Calculated properties

Task: estimate the MS1 result for MnOs2Al3 (space group Cmmm) (on the lattice of MnFe2Al3).
Answer: magnetic moment per atom 0.00 μB/atom

Q: What does r2SCAN meta-GGA give for V2Co3 (space group I4/mmm) (remark: doubtful)?
A: The magnetic moment per atom is 0.40 μB/atom.